We ran PBE0 on CdMg4S5 (R3m) and found that its calculated E<sub>g</sub> (direct) is 4.058 eV.